According to HISS, a (001)-oriented surface of LiBeN in P2_1/c, monoclinic (9.4 Å slab) has an E_vac − E_CBM of 2.94 eV.
At the GGA-PBEsol level, the (100) surface of GaI2 in C2 (16.5 Å film) shows an E_vac − E_CBM of 4.01 eV.
At the HISS level, a (100)-oriented surface of BaTiO3 in C2/m, monoclinic (12.9 Å slab) shows an E_vac − E_CBM of 0.87 eV. As measured, BaTiO3 (phase not stated) has an electron affinity of 3.82 eV (conduction band minimum relative to vacuum).
At the HISS level, the (11-20) surface of V2Ru3Ge2 in R3m (10.4 Å film) (remark: doubtful) shows an E_vac − E_CBM of 4.30 eV.